Calculated properties

When a Si atom (bonded to 4 I) of intact adsorbed SiI4 on pristine NiAl(110) (coverage 1.08 × 10¹⁴ cm⁻²) is calculated with r²SCAN+rVV10 (remark: at best metastable, as a reacted form is lower), the Si-I bond length (min) is 2.45 Å, the distance from Si to its farthest bonded I neighbor is 2.58 Å and the height above the topmost non-hydrogen atom of the adsorbate-free surface is 4.2 Å.